Simulation summary

PBE0-D3(BJ)//ωB97X-D3(BJ) run on gaseous CoMe⁻, quartet, anion of: methylcobalt (remark: the doublet is spin-contaminated, so the true gap may differ much; a ground state's spin is unsure) finished: electronic energy of the doublet relative to the quartet = 0.34 eV
PBEsol ΔSCF on r²SCAN geometries run on monoclinic hafnium dioxide, iridium-on-hafnium substitution, charge -3, atom: Ir with 4 O at 2.01 to 2.08 Å and 1 Hf at 2.66 Å, part of the defect (remark: such values missed their lab check, which had only other elements; the frozen core may make Ir's shifts too large) finished: ΔEB(Ir 4f) relative to Ir_Hf (q = -1) = -2.31 eV